Simulation summary

When CoPtNiSi3 [Pmm2] is calculated with optB88-vdW (remark: doubtful: it includes the strain energy of another functional's geometry), the ΔE_f is -0.27 eV atom⁻¹.

When MnCoGe [P63/mmc] is calculated with r²SCAN (remark: doubtful), the ΔE_f is -0.21 eV atom⁻¹.

When Ti6NbAl5 [P2/m] is calculated with GGA-PBEsol, the ΔE_f is -0.34 eV atom⁻¹.

We ran GGA-PBEsol on Ga7N5P2 [R3m] and found that its ΔE_f is -0.34 eV atom⁻¹.

We ran HSE on MoMnCu6 [P-6m2] (remark: not the ground state) and found that its ΔE_f is 0.25 eV atom⁻¹.

When La2Pt8P [Amm2] is calculated with PET-OMAD-S (machine-learned potential), the ΔE_f is -0.87 eV atom⁻¹.

We ran PBEsol+D3(BJ) on LiMgSeH [R-3m] and found that its ΔE_f is -0.77 eV atom⁻¹.

When C6H18B3Cl6N3Pb3 [R3c] is calculated with TM (remark: doubtful: it includes the strain energy of another functional's geometry), the ΔE_f is -0.39 eV atom⁻¹.